{"compound": "CdAlBr4", "space_group": "P-1", "method": "r2SCAN+rVV10", "conduction-band effective mass at 10° from [01−1] [mₑ]": 0.48, "conduction-band effective mass 12° off the bc-plane normal [mₑ]": 0.75, "conduction-band effective mass at 13° from [111] [mₑ]": 0.90}
{"compound": "TaC2H6TeCl5", "space_group": "Cmc2_1", "method": "r2SCAN+rVV10", "m_e* along c [mₑ]": 3.5, "m_e*[100] [mₑ]": 24}
{"compound": "ZnIn2TiO6", "space_group": "R3", "method": "DFT (r2SCAN)", "electron effective mass in the ab plane [mₑ]": 0.34, "m_e* along c [mₑ]": 0.67}
{"compound": "Cu3POSe3", "space_group": "Cm", "method": "DFT (r2SCAN)", "effective electron mass in the b direction [mₑ]": 0.16, "conduction-band effective mass at 8° from the c axis [mₑ]": 0.30, "conduction-band effective mass 8° off the bc-plane normal [mₑ]": 0.50}